Within DFT-PBEsol, a random distribution of Nb on the Al sublattice of ruthenium monoaluminide (RuAl) in #221 (concentration 12% on the aluminum sublattice, 6.1 per 100 sites overall) is found to have a minimum interatomic distance r_min for Nb-Nb pairs of 3.07 Å, a d_min(Nb–Al) of 2.92 Å, a d_min(Nb–Ru) of 2.57 Å, a minimum interatomic distance r_min for Al-Al pairs of 2.91 Å, a d_min(Al–Ru) of 2.54 Å and a minimum interatomic distance r_min for Ru-Ru pairs of 2.90 Å.